DFT results

Compound	Space group	Case	Method	Remark	Result	experiment
SrFeCoSi₂(100) slab	No. 119	7.9 Å thick layer	r²SCAN	doubtful	specific surface energy 1.35 J/m²	-
Ca₂AuBi	No. 225	-	HSE06	doubtful: the gap is so narrow that the bands may be crossed or inverted	calculated bandgap 0.06 eV	-
CdS	R3m	(11-20) surface, 8.2 Å film	PBEsol	-	ionization energy 6.08 eV	CdS (phase not stated): ionisation energy 7.26 eV (photothreshold)
ScAuO3	Cmmm	neutral Au interstitial, 30-atom cell	vdW-DF2	doubtful: the moment doesn't fit the electron count, so bands are partly filled on this k-mesh	total magnetic moment per cell 0.534 μB; maximum spin magnetic moment on a single atom 0.245 μB	-
MnBi2GeS6	R3	-	rMS-RPBEl	not the ground state; doubtful: the moment doesn't fit the electron count, so bands are partly filled on this k-mesh	maximum spin magnetic moment on a single atom 3.283 μB	-
Ag₂HgSnSe₂Te₂	No. 42	substitutional bismuth impurity at the mercury site, sublattice concentration 1/4	rev-vdW-DF2	doubtful: it includes the strain energy of another functional's geometry	substitutional energy 0.26 eV	-
Ga₇PSb₆	No. 1	neutral antimony vacancy (site 1 of 6), 28-atom supercell, referenced to the pure elements	PBEsol	-	defect formation energy 2.65 eV	-
ordered Mg₀.₅Zn₀.₅Pd	No. 71	-	OFR2	-	calculated bandgap 0.00 eV	-